crystal & space group & system & functional & remark & result \\
\hline
wurtzite GaN & P63mc & Fe on Ga's site next to Li on Ga's site, charge -2, spin 5/2, about Cs symmetry, nucleus: Ga with 4 N at 1.88 to 1.99 Å, 3.14 Å from the atom with the most spin, mean of 2 alike & hybrid DFT (HSE06) & - & ⁶⁹Ga nuclear quadrupole coupling eQV_zz/h -19.0 MHz; η$_Q$ 0.43; atomic spin population (Voronoi partitioning) 0.017 electrons; s-projected spin magnetization within the atom's PAW sphere 0.004 electrons; integrated p spin density inside the atomic PAW sphere 0.008 electrons; d-orbital spin population in the atom's PAW sphere 0.007 electrons \\
thermal ALD of TiSi$_2$ by sequential TiBr$_4$ and then SiH$_2$I$_2$ exposures on Si/Ti-terminated C54-type TiSi$_2$(131) (axes ordered a < b < c) & - & doses: 10 Pa for 2 s then 100 Pa for 10 s, with 5 s purges & a mean-field microkinetic model on RPBE//rev-vdW-DF2 (worse than guessing on published processes) & this model missed its lab check; some by-products' volatility is assumed & T$_{low}$ of the atomic layer deposition window, scanned from 50 to 400 °C 300 °C \\
monoclinic Ga$_2$O$_3$ & - & Be–Si defect pair (BeGa–SiGa), charge 0, at a 4-fold site of Ga, C1 symmetry, local vibrational mode: the 3rd highest of 4 & HSE06 at r²SCAN's lattice & its lab check passed, but had no case like this; may lie within the host's longitudinal optical band & ω$_{harm}$ 837 cm^-1 \\
bare (001)-oriented monoclinic ZrO$_2$ surface & - & ordered monolayer of the amine C12H27N (R-NH2 → RNH2*, R = dodecyl), coverage 3.73 molecules nm⁻², 1 per surface cell & BEEF-vdW on rev-vdW-DF2 geometries & not checked against measurements; the surface may rebuild to a lower form & grafting energy per molecule from the vapour onto the ungrafted surface (favourable when negative) -1.83 eV \\
reaction Cu(cyclo[CH2CH2CHCHCH2CHCHCH])(hfac)* → Cu(hfac)* + cyclo[CH2CH2CHCHCH2CHCHCH]* on Al/Cu-terminated θ-CuAl2(101) & - & hfac: hexafluoroacetylacetonate & rev-vdW-DF2 & this method puts whole depositions too far uphill; a bond is so stretched that an adsorbate may be little more than its pieces & energy of reaction with all species adsorbed separately -0.46 eV \\
Pd_3 on F-terminated TiN(111), F filling every site of the next N layer & - & lowest-energy structure found, unreacted with the surface & r²SCAN+rVV10 & this method missed its lab check; rests on an intact structure that is metastable against reacting with the surface; an idealized termination & island binding energy per atom with respect to well-separated adatoms (> 0 if bound) 0.61 eV; detachment energy of one atom to an isolated adatom 1.97 eV; average energy per atom needed to remove all atoms of the cluster from the surface to vacuum as free atoms 1.72 eV \\
HfO$_2$ & Pca2$_1$, No. 29 & F–N defect pair (FO–NO), charge -1, spin 1/2, on the O site with 3 Hf at a mean 2.10 Å and the O site with 4 Hf at a mean 2.18 Å, about C1 symmetry, nucleus: Hf with 7 O at 2.06 to 2.25 Å, 3.15 Å from the atom with the most spin & PBEsol on HSE06 geometries & this charge is never the stable one; the electron may be partly the host's own & atomic spin population (Voronoi partitioning) 0.203 electrons \\
amorphous ternary oxide containing indium and gallium in a mole ratio of 1 to 1 & - & O atom (neighbours Ga at 1.84 Å (which has 4 O), In at 2.08 Å (5 O), In at 2.14 Å (5 O); 3.66 Å from the defect) at an O vacancy (charge +2; the missing O was bonded to 1 In and 2 Ga; nearest metals Ga at 1.7 Å, Ga at 1.8 Å, In at 2.1 Å, Ga at 2.9 Å and Ga at 3.2 Å), 1 eV broadening, energies calibrated against the measured ZnO peak & r²SCAN with half a core hole & not checked against measurements; a learned potential made the glass; includes a lasting rearrangement of the glass & O K-edge σ$_{abs}$ at peak 1 of 3 1.00 Mb; O K-edge XANES peak height (absolute cross section, 2nd of 3 peaks) 1.03 Mb; O K-edge XANES intensity at the top of peak 3 of 3 (as a cross section) 0.71 Mb \\
cubic Sc2O3 & Ia-3 & Mg on Sc's site, on the Sc site with 6 O neighbours at a mean 2.12 Å, net spin 1 μB at charge 0 and 0 μB at charge -1, in a metastable form at charge -1 & HISS & the same atoms are lower as another defect; the carrier changes its orbital on the way; such barriers missed their lab check, and real ones can be far lower & non-radiative hole-capture barrier by Marcus theory, starting from charge state -1 0.00 eV \\
(101) surface of α-cristobalite SiO$_2$ with 4.9 Q³ silanols/nm² & - & band of the scissor of CH2 bonded to C and N (mixed with the antisymmetric deformation of CH3 bonded to C; 2 modes per cell) at the reacting site after the step O-H* + SiMe3(NEt2) → O-SiMe2(NEt2)* + CH4, 1.6 nm² supercell & r²SCAN+rVV10 & such values missed their lab check in r2SCAN+rVV10; the product may have lower forms & harmonic band position averaged over modes with intensities as weights 1501 cm^-1; harmonic frequency ω of the deuterated analog (D for H) 1097 cm^-1 \\
H-terminated Si$_{0.5}$Ge$_{0.5}$(100)-(2×1) with one H per dimer atom & - & etch step (*Si)Ge(OH)3 + H2O(g) → *SiH + Ge(OH)4(g) (H2O breaking the last Ge-Si back bond; once the site has reacted with 2 H2O), reaction site: Ge, initial bonds to O: 1.78, 1.79 and 1.80 Å, to Si: 2.39 Å, bond broken: 2.39 Å, cell area: 1.22 nm² & r²SCAN+rVV10 & not checked against measurements; may include the relief of strain in an etched pit; one random arrangement of the alloy & reaction energy from separated reactants to separated products 0.05 eV; ΔE (separated reactants → adsorbed products) -0.46 eV; desorption energy of the gas-phase product 0.52 eV \\
zinc-blende GaAs & F-43m & As on Ga's site next to interstitial H, charge -1, C3v symmetry, local vibrational mode: the highest of 2, mainly a stretch of As-H & DFT (r2SCAN) & - & H→D isotope shift of the defect's harmonic vibrational frequency -540.2 cm^-1; H/D wavenumber ratio in the harmonic approximation on deuteration of the defect 1.406 \\
reaction Ir(EtCp)(chd)* → Ir(cyclo[CH2CHCHCHCHCH])(EtCp)* + H* on Ir(211) & - & chd: 1,3-cyclohexadiene & optB88-vdW//rev-vdW-DF2 & the same calculation in rev-vdW-DF2 missed its lab check; an adsorbate's ring lies on the surface, and has nearly left its metal; DFT didn't follow the whole path & reaction barrier measured from the adsorbed reactant 0.11 eV \\
the reaction HCHO* → CH2* + O* on Ru(0001) precovered with 11.8 F per nm² & - & 1.02 nm² cell & rev-vdW-DF2 & the barrier may be far too high, as the path may not begin at the reactant's lowest pose & transition-state C–O bond length for the bond being broken 2.08 Å; imaginary frequency of the transition state (magnitude, rigid slab) 278 cm^-1; transition-state net Bader charge of the adsorbate -0.54 e; zero-point energy contribution to the forward activation barrier -0.08 eV \\
diamond (C) & - & O–O defect pair (OC–OC), charge +1, spin 1/2, about Cs symmetry, nucleus: C with 4 C at 1.53 to 1.55 Å, 2.34 Å from the atom with the most spin & r²SCAN on HSE06 geometries & - & atomic spin population (Voronoi partitioning) 0.029 electrons \\
amorphous In-Ga-Zn oxide (In:Ga:Zn = 1:2:1) & - & Ga atom (bonded to 4 O; 3.59 Å from the defect) at an O vacancy holding two H (charge 0; as two H on metals; the missing O was bonded to 1 In, 1 Ga and 1 Zn; nearest metals Zn at 1.8 Å, Ga at 2.1 Å, In at 2.6 Å, Ga at 3.1 Å and Ga at 3.2 Å) & DFT (r2SCAN) & not checked against measurements; a learned potential made the glass; with the core hole its sign may differ & initial-state Ga 1s core-level binding energy shift relative to the Ga average in the defect-free film -0.10 eV; initial-state ΔBE(Ga 1s) vs. the same atom without the defect -0.03 eV \\